r2SCAN meta-GGA run on MgPd3 intermetallic [No. 59], at 3 GPa finished: longest distance from Pd to its first shell of neighbours = 2.817 Å, change in volume = -1.976 %
HSE06 hybrid DFT run on Hf2Co [I4/mcm] finished: density of states within about 0.2 eV of the Fermi level = 0.706 states/eV per atom
DFT-LDA run on MnRuRhGe [F-43m], -3% biaxial strain in the (001) plane, other dimensions held finished: density of states within about 0.2 eV of the Fermi level = 0.563 states/eV per atom, mean Fermi velocity = 2.255 10⁵ m/s, spin polarisation near the Fermi level = 86.99 %, largest spin moment on one atom = 3.058 μB, magnetocrystalline anisotropy (positive for an easy axis) = 0.037 meV/atom, magnetocrystalline anisotropy per volume (positive for an easy axis) = 0.480 MJ/m³
HSE06 hybrid DFT run on SiGe5O12 [Cm], at 4.5 GPa finished: calculated band gap = 5.60 eV
PET-MAD-S 1.6+D3(BJ) (machine-learned potential) run on MgCd3Po4 [No. 215] finished: shear modulus (Hill average) = 10.26 GPa, Young's modulus (Hill average) = 28.14 GPa, elastic constant C11 = 44.14 GPa, elastic constant C12 = 32.91 GPa, elastic constant C44 = 15.33 GPa, Poisson's ratio (Hill average) = 0.372
PBEsol+DMFT run on PtZrMoSe6 (platinum zirconium molybdenum selenide) [No. 156] finished: calculated band gap = 0.00 eV
r2SCAN meta-GGA run on Mg3Pb4S3Se4 [No. 160] finished: calculated band gap = 0.60 eV
WC run on TiPd2 intermetallic [No. 139], at 5 GPa finished: density of states within about 0.2 eV of the Fermi level = 0.695 states/eV per atom, mean Fermi velocity = 3.284 10⁵ m/s
DFT (PBEsol) run on KAlTe2 [Immm] finished: volume = 38.1 Å³/atom
r²SCAN+rVV10 run on ZrMoSe2Te2 [No. 10] finished: density of states within about 0.2 eV of the Fermi level = 0.535 states/eV per atom, spin polarisation near the Fermi level = 35.17 %, shear modulus (Hill average) = 13.23 GPa, Young's modulus (Hill average) = 28.22 GPa, largest spin moment on one atom = 1.278 μB, Poisson's ratio (Hill average) = 0.067
HSE06 hybrid DFT run on AgZnVO4 (silver zinc vanadium oxide) [No. 82] finished: calculated band gap = 3.97 eV
MACE-MPA-0 (machine-learned potential) run on MnCo2Cu4Pt intermetallic [No. 42] finished: volume = 12.6 Å³/atom
HSE06 hybrid DFT run on Rb2TeBr2Cl2I2 [C2/m], -3% uniaxial strain along [010] finished: volume = 39.1 Å³/atom
r2SCAN meta-GGA run on Pt5Mn intermetallic [No. 123] (remark: not the ground state) finished: transverse speed of sound in a polycrystal = 1.960 km/s, elastic Debye temperature = 265.5 K
HSE06 hybrid DFT run on AlSb (aluminum antimonide) [No. 63] finished: lowest optical phonon at the zone centre (negative if imaginary) = 75.82 cm⁻¹
HSE06 hybrid DFT run on SrAg2GeS3Se [No. 3] finished: volume = 23.6 Å³/atom
HSE06+D3 run on C14H8N2Se3 [Pca21], at 2 GPa finished: longest distance from N to its first shell of neighbours = 1.324 Å, change in volume = -12.06 %
r2SCAN meta-GGA run on Ta4MoSi3C8 [No. 156] finished: formation energy = 0.03 eV/atom
WC run on 2H delafossite AgAlO2, [11-20], [1-100] shear strain component = +3.6% finished: mean electron effective mass = 0.49 m_e
HSEsol run on TeI4 [No. 141], +2.4% (001) biaxial strain (remark: doubtful: the step to a band edge, which was taken from another method's bands, may not hold here) finished: calculated smallest direct gap = 2.586 eV
HSE06 hybrid DFT run on Na2BePbP2 (sodium beryllium lead phosphide) [No. 156], -3% (0001) biaxial strain finished: calculated smallest direct gap = 0.843 eV, energy relative to the unstrained cell = 18.49 meV/atom, mean in-plane stress, positive in tension = -4.711 GPa
HLE17 run on Hf3S5Se [No. 8], [010], [100] shear strain component = +0.75% (remark: doubtful) finished: mean electron effective mass = 0.69 m_e
SevenNet-0 (machine-learned potential) run on Ta2TiSi2C5 [No. 156], at 15 GPa finished: volume = 11.6 Å³/atom
r²SCAN+rVV10 run on FePt3 [I4/mmm] finished: net magnetic moment = 1.07 μB/atom; vs experimental value: FePt3 (disordered, Fm-3m): saturation moment per atom 1 μB (disordered by plastic deformation, 24.9 at.% Fe)
WC run on HgZn4S3Se2 [No. 44] finished: hole mass (harmonic mean over directions) = 0.277 m_e
r2SCAN meta-GGA run on YLuN2 (yttrium lutetium nitride) [No. 164] finished: calculated band gap = 0.40 eV
r2SCAN meta-GGA run on GaAlBi2 [Pmm2], +1.5% biaxial strain in the (001) plane finished: volume = 32.6 Å³/atom
rev-vdW-DF2 run on TiSnSSe3 [No. 8] finished: volume = 23.5 Å³/atom
PET-OMat-S (machine-learned potential) run on Mn2Cd5Ga intermetallic [No. 55] finished: volume = 19.1 Å³/atom
vdW-DF-cx run on Sr2MgH6 (strontium magnesium hydride) [No. 164], [11-20] axis strained uniaxially by +2% (remark: doubtful) finished: hole mass (harmonic mean over directions) = 0.499 m_e
DFT (PBEsol) run on RbIBr2 [No. 166] finished: hole mass (harmonic mean over directions) = 1.875 m_e, elastic constant C11 = 8.00 GPa, elastic constant C12 = 6.64 GPa, elastic constant C13 = 7.10 GPa, elastic constant C33 = 14.95 GPa
MS-PBEl run on NbVB2 [P21/m], P21/m order with 40% unlike pairs (remark: doubtful: it includes the strain energy of another functional's geometry) finished: energy relative to the Amm2 order = 8.282 meV/atom